formula & method & calculated excess of the least direct gap over the band gap, by the optimally tuned hybrid [eV] \\
\hline
chalcopyrite-type CuPN2 & an optimally tuned hybrid (PBE-based, with a spin-orbit correction) & 0.33 \\